DFT results

With hybrid DFT (HSE06), we obtain for Yb-doped polar orthorhombic Hf0.5Zr0.5O2 (Pca2₁) with Yb on 18.8% of cation sites and charge-compensating vacancies on 4.69% of O sites (zero stress, single Hf13Zr13Yb6O61 SQS, single domain, axis 1 ∥ long axis, axis 3 ∥ P (fluorite reference)) (remark: not checked against measurements; the polar phase is strongly distorted) a piezoelectric coefficient e33 of -0.27 C/m2, a piezoelectric coefficient e31 of -0.06 C/m2, a piezoelectric coefficient e32 of -0.56 C/m2, a piezoelectric coefficient e15 of 0.18 C/m2 and a piezoelectric coefficient e24 of 0.70 C/m2.